{"formula": "Cd5MgS5Se", "sg": "P31m", "case": "(10-10) surface, 12.4 Å film", "xc": "HSE06@PBE", "calculated band gap Eg [eV]": 2.69}
{"formula": "(001)-oriented indium niobate surface", "sg": "P2/c", "case": "7.7 Å film", "xc": "HSE03", "calculated band gap Eg [eV]": 3.82}
{"formula": "gold(I) chloride", "sg": "I4₁/amd", "xc": "GW (G0W0 from PBEsol)", "calculated band gap Eg [eV]": 2.07}
{"formula": "Y₂InGaO₆", "sg": "R3", "xc": "HSE06@PBE", "calculated band gap Eg [eV]": 4.51}
{"formula": "In₄Ga₂Al₂Sb₃As₅", "sg": "Cm", "xc": "vdW-DF-C09", "calculated band gap Eg [eV]": 0.00}
{"formula": "(101̄1)-oriented Fe₂Ni surface", "sg": "P3̄m1", "case": "7.9 Å film", "xc": "PBEsol", "calculated band gap Eg [eV]": 0.00}
{"formula": "(001)-oriented orthorhombic Ti₃Sn surface", "case": "7.0 Å film", "xc": "PBE", "calculated band gap Eg [eV]": 0.00}
{"formula": "Pb₂SnSiO₆", "sg": "R3̄", "xc": "PBE+D3", "calculated band gap Eg [eV]": 1.05}
{"formula": "(112̄0)-oriented In₂CO surface", "sg": "R3m", "case": "7.4 Å film", "xc": "r2SCAN", "calculated band gap Eg [eV]": 0.17}
{"formula": "YbH2", "sg": "Pnma", "xc": "LDA", "calculated band gap Eg [eV]": 0.24}
{"formula": "LiBr", "case": "(001) film, about 14 Å thick", "xc": "r2SCAN", "calculated band gap Eg [eV]": 5.84}
{"formula": "HfZr2SnO8", "sg": "I-4", "xc": "r2SCAN", "calculated band gap Eg [eV]": 4.39}